Simulation summary

LDA run on InGa4Te7 (Pmn2_1), neutral Ga vacancy defect (Vac_Ga) (site 1 of 2), vs. pure elements, 24 atoms/cell (remark: doubtful: it includes the strain energy of another functional's geometry) finished: defect formation enthalpy ΔHf = 1.97 eV
r²SCAN run on ZrIrGa5 (P4/mmm), neutral Ir vacancy defect (Vac_Ir), vs. pure elements, 28 atoms/cell finished: defect formation enthalpy ΔHf = 2.02 eV
r2SCAN+rVV10 run on Nb2Si3C5 (P3m1), neutral C vacancy defect (Vac_C) (site 2 of 5), vs. pure elements, 40 atoms/cell finished: defect formation enthalpy ΔHf = 1.93 eV
GGA-PBEsol run on In12GaSn3 (P4/mmm), neutral In vacancy defect (Vac_In) (site 3 of 5), vs. pure elements, 32 atoms/cell (remark: doubtful) finished: defect formation enthalpy ΔHf = 0.37 eV